Within r²SCAN-L, orthorhombic Ca6Pd5Ag (Cmmm) is found to have a calculated bandgap energy of 0.0 eV.
A slab model of the (10-10) surface of MgZrAl (about 14 Å thick (on the ordered crystal's own axes), with Ga for the outermost Al) was studied in r2SCAN, where its calculated bandgap energy equals 0.0 eV.
monoclinic Cu2HgSiSeSTe2 (Cm) was studied in r2SCAN, where its calculated bandgap energy equals 0.3 eV.
Within PBEsol, a slab model of the (11-20) surface of Ni2AgIn2 (about 9 Å thick) is found to have a calculated bandgap energy of 0.0 eV.
The (001) surface of Sr3SeTe2 (Immm) (13.8 Å film) was studied in PBEsol, where its calculated bandgap energy equals 1.4 eV.
Within TASK, a slab model of the (0001) surface of metallic lithium (Li) (about 15 Å thick) is found to have a calculated bandgap energy of 0.0 eV.
A (001) slab of monoclinic Ba8AuIn2 (C2/m) (7.6 Å film) was studied in HSE12s, where its calculated bandgap energy equals 0.0 eV.
Within BEEF-vdW, a slab model of the (100) surface of CdCoOS (about 11 Å thick (on the ordered crystal's own axes)) is found to have a calculated bandgap energy of 0.0 eV.